According to r2SCAN+rVV10, Ba3As14 (space group P21/c) has a ΔE(VB1–VB2) of 0.00 eV. At the r²SCAN level, SnGaInCa (space group Pmmm, orthorhombic) shows an imaginary part of the dielectric constant due to interband transitions at 0.5 eV of 139, an imaginary part of the dielectric constant due to interband transitions at 0.75 eV of 55, an imaginary part of the dielectric constant due to interband transitions at 1 eV of 35, an imaginary part of the dielectric constant due to interband transitions at 1.25 eV of 31, an imaginary part of the dielectric constant due to interband transitions at 1.5 eV of 25 and an imaginary part of the dielectric constant due to interband transitions at 2 eV of 17. According to r2SCAN+rVV10, C12H18O2 (space group P-1) has a m<sub>h</sub>* (6° from a) of 4.1 m0 and a m<sub>h</sub> at 3° to [001] of 18 m0. At the r²SCAN level, Sn<sub>2</sub>MgY<sub>2</sub> (space group P4/mbm, tetragonal) shows a ρ × λ (worst axis) of 41.3 ×10⁻¹⁶ Ω m². At the r²SCAN level, Fe<sub>6</sub>LiGe<sub>4</sub> (space group R-3m, rhombohedral) (remark: metallic, and in good metals electrons carry most of the heat) shows a ratio of bulk to shear moduli (K/G) of 1.84, a P-wave velocity V<sub>P</sub> of 5.45 km s⁻¹, a transverse sound velocity of 3.06 km s⁻¹, an average sound speed v<sub>avg</sub> of 3.40 km s⁻¹, a Debye characteristic temperature of 429 K and a κ<sub>L</sub>,min of 1.2 W/m·K. At the r2SCAN+rVV10 shifted to the HSE06 gap level, K<sub>6</sub>BrCl<sub>5</sub> (space group C2/m, monoclinic) shows an optical absorption edge at 1 μm⁻¹ (direct transitions only) of 6.30 eV, a theoretical absorption onset relative to the band gap of 0.03 eV, an optical absorption edge at 10 μm⁻¹ (direct transitions only) of 7.12 eV, a direct optical absorption coefficient α at λ = 589 nm of 0.00 per μm and a η<sub>max</sub> of an ideal 0.5 μm thick solar cell (direct transitions only) of 0.0 %. At the r²SCAN level, Na2Zn2S3 (space group C2/c) shows a number of electrons in occupied 3d states per Zn atom of 10, an occupied Zn 3d band center relative to the valence band maximum of -6.08 eV, a number of electrons in occupied 3p states per S atom of 5.3 and an occupied S 3p band center relative to the valence band maximum of -1.99 eV. According to r²SCAN, RuCoSc<sub>2</sub> (space group Fm-3m, cubic) has an average net Bader charge per Sc atom of 1.46 e, an average net Bader charge per Co atom of -1.06 e and an average net Bader charge per Ru atom of -1.86 e. According to r²SCAN, Nb2PdCu (space group P4/mmm) has an atomic volume of 15 Å³/atom. According to r²SCAN, Y2Ru5InB2 (space group P4/mbm) has a mean atoms-in-molecules (AIM) basin volume for Y of 13.2 Å^3, a mean atoms-in-molecules (AIM) basin volume for Ru of 17.5 Å^3, a mean atoms-in-molecules (AIM) basin volume for In of 16.9 Å^3 and a mean atoms-in-molecules (AIM) basin volume for B of 8.2 Å^3. According to r²SCAN, IrRhLaSb<sub>2</sub> (space group P4/nmm, tetragonal) has an atomic volume of 22 Å³/atom. According to r2SCAN+rVV10, TlHoGeCl6 (space group P312) has an electron effective mass in the ab plane of 2.0 m0 and a conduction-band effective mass along c of 1.1 m0.